Task: estimate the r2SCAN + a Boltzmann size-effect model result for LaPd2Si2 (I4/mmm, tetragonal) ((001) top surface, current in that plane and perpendicular to [100], single crystal with fully diffuse surfaces) (remark: not checked against measurements; its bulk resistivity comes from a calculation that missed its lab check).
Answer: electrical resistivity as a 5 nm thin film at 295 K 41.4 μΩ-cm, electrical resistivity as a 10 nm thin film at 295 K 34.0 μΩ-cm and electrical resistivity as a 20 nm thin film at 295 K 29.6 μΩ-cm

Task: estimate the optB88-vdW//rev-vdW-DF2 result for the step in which adsorbed CH2C(C)O and adsorbed O react to give adsorbed CHC(C)O and adsorbed OH on Rh(211) (remark: the same calculation in rev-vdW-DF2 missed its lab check).
Answer: activation barrier with respect to the separately adsorbed reactants 1.80 eV

Q: What does DD-PBE0 give for H interstitial in amorphous Ga-Zn-O (Ga:Zn = 1:1) (mean over sites) (remark: a learned potential made the glass; not checked against measurements; some of its traps are shallow in r2SCAN, and may ionise in a larger cell)?
A: The charge-state transition level (+1/-1) under the CBM is 0.29 eV and the energy of the conduction band minimum relative to the (+1/-1) transition level, after any downhill hop at each charge is 0.29 eV.

Task: estimate the r2SCAN result for amorphous 1:3:6 indium-gallium-zinc oxide (defect-free) (remark: such values missed their lab check; a learned potential made the glass).
Answer: mean size of the quadrupole coupling C_Q of ⁶⁷Zn (highest of 4 quenched samples) 24.6 MHz, scatter (1σ) of the mean size of the quadrupole coupling C_Q of ⁶⁷Zn (over 4 quenched samples) 1.2 MHz, mean size of the quadrupole coupling C_Q of ⁷¹Ga (mean over 4 quenched samples) 16.6 MHz, mean size of the quadrupole coupling C_Q of ⁷¹Ga (lowest of 4 quenched samples) 14.4 MHz, mean size of the quadrupole coupling C_Q of ⁷¹Ga (highest of 4 quenched samples) 19.0 MHz and scatter (1σ) of the mean size of the quadrupole coupling C_Q of ⁷¹Ga (over 4 quenched samples) 2.2 MHz

Task: estimate the B2GP-PLYP-D3(BJ)//ωB97X-D3(BJ) result for the gas-phase dissociation GaH3(NHMe2) → GaH3 + HNMe2 (remark: not checked against measurements).
Answer: bond cleavage energy at 0 K 1.09 eV

Task: estimate the ωB97X-D3(BJ) result for gaseous SeCl2⁺ (doublet, cation of: selenium dichloride).
Answer: harmonic wavenumber of normal mode 1 of 3 in order of increasing frequency 190 cm-1, harmonic wavenumber of normal mode 2 of 3 in order of increasing frequency 498 cm-1 and harmonic wavenumber of normal mode 3 of 3 in order of increasing frequency 510 cm-1

Q: What does RPBE//rev-vdW-DF2 give for the reaction Co(tmeda)Cl2* + AlH3* → Co(tmeda)Cl* + AlH3Cl* on Al/Co-terminated CoAl(110) (tmeda: tetramethylethylenediamine) (remark: this method puts whole depositions too far uphill; may include the slab's own magnetism)?
A: The reaction energy at infinite separation of the adsorbed species is -0.83 eV.

Q: What does DD-RSH-CAM give for Ni in an interstitial position in zirconia (P4_2/nmc, tetragonal) (remark: a lower state may be missing; this method missed its lab check on levels)?
A: The no-phonon line energy for hole trapping by the defect in charge state +1 is 5.24 eV, the reorganisation energy λ for hole capture by a centre of charge +1 is 1.47 eV, the average vibrational quantum for hole capture by a center of charge +1 is 57 meV, the HR factor S, lower limit (h⁺ capture, charge state +1) is 26.0, the classical hole capture barrier (q = +1) is 2.42 eV and the photoluminescence peak energy for radiative recombination of a valence-band hole with the defect in charge state +1 is 3.77 eV.

Q: What does CCSD(T)//PBE0-D3(BJ) give for the gas-phase reaction NbI5 + NH3 → NbI4(NH2) + HI (remark: not checked against measurements)?
A: The 298 K reaction enthalpy is 28.5 kJ/mol.

Q: What does harmonic transition-state theory on rev-vdW-DF2 give for the step in which adsorbed MoOCl3 and adsorbed Si react to give adsorbed MoOCl2 and adsorbed SiCl on Mo(110) (remark: this method missed its lab check on barriers)?
A: The log10 k_fwd (s⁻¹ per site, unit coverages) at 200 °C is -0.5, the log10 k_fwd (s⁻¹ per site, unit coverages) at 300 °C is 1.9, the log10 k_fwd (s⁻¹ per site, unit coverages) at 400 °C is 3.5 and the log10(k_rev/s⁻¹) at 300 °C, per site at unit coverages is 5.6.

Task: estimate the r2SCAN on r2SCAN+rVV10 geometries result for a freestanding ZnO thin film with (0001) orientation and 10 cation layers derived from the wurtzite structure (P63mc) (bare) (remark: not checked against measurements; the relaxation didn't fully converge; unsure, as the film's gap is nearly or fully closed in r2SCAN+rVV10).
Answer: difference in vacuum energy level, positively poled face minus negatively poled face -3.95 eV

Task: estimate the r2SCAN+rVV10 result for a top Ni atom (originally bonded to 5 Cl) carrying 1 CH3COO (the surface has 1 Cl fewer) on (10-14) facet of NiCl2 (1.44 nm² cell).
Answer: atomic charge of Ni from Bader analysis 1.16 e, total ligand charge by Bader partitioning -0.63 e, Δz of the Ni atom (positive outward) -0.01 Å, smallest bond length linking the nickel atom to the surface 2.30 Å and number of bonds still linking the Ni atom to the surface 4